- triclinic TlAu(NO2)2 (P-1): DFT-r2SCAN calculated bandgap 1.30 eV
- AgFeKTe$_2$ (No. 67): DFT-HSE06 calculated bandgap 1.49 eV
- Hg$_4$MgTe$_5$ (No. 119): DFT-HSE06 calculated bandgap 0.44 eV
- F$_2$MoO$_2$ (No. 42): DFT-HSE06 calculated bandgap 4.42 eV
- BiNa$_3$O$_3$ (No. 160): DFT-PBE calculated bandgap 2.88 eV
- PPtS (No. 15): r2SCAN+rVV10 calculated bandgap 1.89 eV
- Ag$_3$CuSc$_4$ (No. 229): DFT-PBE calculated bandgap 0.00 eV
- B$_2$SiZr$_2$ (No. 187): DFT-PBE calculated bandgap 0.00 eV